DFT results

Q: What does ωB97X-D3(BJ) give for gaseous TeCl(SH)⁻ (doublet, anion of: chloro(sulfanyl)tellurium)?
A: The R_Te–Cl is 2.688 Å, the R_Te–S is 2.485 Å and the Cl-Te-S bond angle is 159 °.

Task: estimate the transition-state theory on optB88-vdW//r²SCAN+rVV10 result for tetrakis(ethylmethylamido)hafnium adsorbed on a full inhibitor layer of butylphosphonic acid (bound by BuPO3H2 + OH* → PC4H10O3* + H2O; 3.4 per nm²) on amorphous SiO2 with 4.1×10¹⁴ OH/cm² (A = 1.45 nm² per cell) (remark: not checked against measurements; one patch of a glass that a learned potential made; the slab has a lower form; with estimated vibrations).
Answer: Arrhenius activation energy for molecular desorption (250 °C) 1.27 eV, log10 k_des (k_des in s⁻¹) for desorption of the intact molecule at 150 °C 5.3, log10 k_des (k_des in s⁻¹) for desorption of the intact molecule at 250 °C 8.2 and log10 k_des (k_des in s⁻¹) for desorption of the intact molecule at 350 °C 10.2